DFT results

* alpha-quartz SiO₂ [P3₂21, no. 154], Se_O defect, charge +1, spin 1/2, about C1 symmetry, nucleus: O with 2 Si at 1.59 to 1.64 Å, 3.0 Å from the atom with the most spin: r2SCAN on HSE06 geometries (remark: in a test radical the isotropic part was over 25% off the all-electron value) Fermi contact hyperfine coupling a_iso of ¹⁷O -2.55 MHz, axial component of the ¹⁷O hyperfine tensor, (A∥ − A_iso)/2 -4.60 MHz
* polar orthorhombic HfO₂ [Pca2₁, no. 29], (Hᵢ + Hᵢ) complex, charge +1, spin 1/2, about C1 symmetry, nucleus: O with 4 Hf at 2.11 to 2.29 Å, 2.66 Å from the atom with the most spin: r2SCAN on HSE06 geometries (remark: this charge is never the stable one; the electron may be partly the host's own; in a test radical the isotropic part was over 25% off the all-electron value) Fermi contact hyperfine coupling a_iso of ¹⁷O -23.7 MHz, axial component of the ¹⁷O hyperfine tensor, (A∥ − A_iso)/2 -8.61 MHz